* Hf2Zr2Pt3Au (space group P1, No. 1): HSE06 hybrid DFT electronic density of states near the Fermi level (within about 0.4 eV) 0.638 states/eV per atom